Computed values

Crystal & System & Functional & Remark & Result \\
\hline
reaction Rh(EtCp)(chd)* → Rh(cyclo[C(CHCH3)CHCHCHCH])(chd)* + H* on Rh(111) precovered with 10.2 H per nm² & 1.57 nm² cell, chd: 1,3-cyclohexadiene & optB88-vdW//rev-vdW-DF2 & the same calculation in rev-vdW-DF2 missed its lab check on clean surfaces' barriers; any barrier to entering the layer is left out & transition-state energy referenced to the vapor-phase reactant -0.87 eV \\
the reaction Ru(C2H5)Cp(CO)2* → RuCp(CO)2* + C2H5* on Ru(0001) precovered with 10.1 O per nm² & 1.59 nm² cell & RPBE//rev-vdW-DF2 & any barrier to entering the layer is left out; the top lies below the separated reactants or products & transition-state energy referenced to the vapor-phase reactant 1.41 eV \\
elementary step MoCl$_4$* → MoCl$_3$* + Cl* on H-covered Mo(110) with 5.3 preadsorbed H atoms per nm² & surface cell area 1.12 nm² & r²SCAN+rVV10//rev-vdW-DF2 & the same calculation in rev-vdW-DF2 missed its lab check on clean surfaces' barriers; the barrier may be too low, as DFT didn't follow the whole path & transition-state energy referenced to the vapor-phase reactant -5.57 eV; coverage-induced shift of the transition-state energy from its clean-surface value, both relative to the gas phase 0.16 eV \\